Formula & Symmetry & System & Theory & Result \\
\hline
monoclinic Ga₅AlNP₅ & #6 & Zn_Ga defect (site 4 of 5), 1 of 10 replaced & SOGGA & calculated gap between the highest occupied and lowest unoccupied levels 0.000 eV \\
tetragonal TiAl₃N₄ & #139 & - & PBEsol+DMFT & max. long-lived d moment (PM state) 0.366 Bohr magnetons; largest instantaneous d-shell magnetic moment 1.449 Bohr magnetons; effective mass enhancement 1.565 \\
tetragonal BaGeP₂ & #122 & - & DFT-PBEsol & second-order elastic constant C13 29.01 GPa; second-order elastic constant C33 53.29 GPa; second-order elastic constant C44 19.39 GPa; Poisson's ratio (Hill) 0.298; longitudinal wave speed cL in a polycrystal 4.269 km/s; polycrystalline transverse sound velocity 2.288 km/s \\
tetragonal SrLa₂Bi₉ & #123 & neutral Vac_Bi defect (site 3 of 4), supercell of 24 atoms & vdW-DF2 & DOS near EF (about ±0.4 eV) 0.570 states/eV per atom \\
trigonal Rh₂Al₂Ge & #164 & - & r2SCAN+D3(BJ)-ATM & DOS near EF (about ±0.4 eV) 0.388 states/eV per atom \\
TaNb2Ge2 & P4/mbm & (100) surface, 6.8 Å film & DFT (r2SCAN) & surface energy per unit area 2.29 J/m2 \\
V3PO7 & R3m & (11-20) surface, 4.0 Å film & r2SCAN+D3(BJ)-ATM & IP 4.15 eV \\
tetragonal ScFeAl₂ (110) & #123 & film thickness 8.3 Å & r2SCAN+rVV10 & net magnetization 0.65 μB per atom \\